silver indium aluminum selenide (Ag<sub>3</sub>InAl<sub>2</sub>Se<sub>6</sub>) (I-4, No. 82), vacant Se site, 8g (0.23, 0.26, 0.12) by DD-RSH-CAM → (2+/0) CTL above the VBM 0.86 eV, (2+/0) CTL below the CBM 1.49 eV, (0/1−) CTL above the VBM 2.05 eV, (0/1−) CTL below the CBM 0.29 eV
As<sub>2</sub>O<sub>7</sub>Ti (C2/c, No. 15), As interstitial by DD-RSH-CAM → (5+/3+) CTL above the VBM 2.30 eV, (5+/3+) CTL below the CBM 4.14 eV, (3+/1+) CTL above the VBM 4.41 eV, (3+/1+) CTL below the CBM 2.04 eV